monoclinic VTiS$_{3}$ in P2$_{1}$/m, Sb substitutional on S (4-fold site), 1 of 18 replaced by r²SCAN → substitutional energy 2.70 eV
orthorhombic Pd$_{2}$B in Pnnm, Cd substitutional on Pd, 1 of 16 replaced by MACE-MPA-0 (machine-learned potential) (remark: doubtful: it relaxed to a cell whose proportions differ from the given one's by over 8%) → substitutional energy 1.37 eV
B2 AlPd, Mg substitutional on Pd, 1 of 16 replaced by HSE → substitutional energy 2.09 eV
trigonal Zn$_{8}$TiMg$_{3}$ in P3m1, In substitutional on Mg (next to 4 Mg and 12 Zn), 1 of 9 replaced by MS1 (remark: doubtful: it includes the strain energy of another functional's geometry) → substitutional energy 0.45 eV